DFT results

Crystal  Symmetry  System  Theory  Remark  Result
Li2Ni2TeO6  C2/m  -  PBEsol+SOC  not the ground state  largest local magnetic moment (spin contribution) 1.510 μ_B; highest atom-resolved orbital moment m_L in absolute value 0.126 μ_B
Mg2CuAs2O8  P-1  -  AM05  -  largest local magnetic moment (spin contribution) 0.566 μ_B
CdLa2MnO6  R3  R3 order with 57% unlike pairs  r²SCAN  -  largest local magnetic moment (spin contribution) 2.660 μ_B; energy relative to the ordered R-3 structure 68.29 meV atom⁻¹
C14H8Fe2N6O4S4  No. 2  at 8 GPa  r2SCAN+D3(BJ)  -  largest local magnetic moment (spin contribution) 1.829 μ_B
Li3PuO4  I4/mmm  -  r2SCAN+SOC  -  largest local magnetic moment (spin contribution) 3.232 μ_B; highest atom-resolved orbital moment m_L in absolute value 1.571 μ_B
beta-O  No. 166  +1% biaxial strain in the (0001) plane  LDA  -  largest local magnetic moment (spin contribution) 0.568 μ_B; strain energy E_s 0.203 meV atom⁻¹; average in-plane stress (tensile positive) 0.217 GPa
sodium molybdenum indium fluoride NaMoIn2F6  No. 123  P4/mmm order with 33% unlike pairs  LDA  -  largest local magnetic moment (spin contribution) 2.385 μ_B
potassium cobalt nickel fluoride KCoNiF6  No. 74  -  r²SCAN  -  largest local magnetic moment (spin contribution) 3.190 μ_B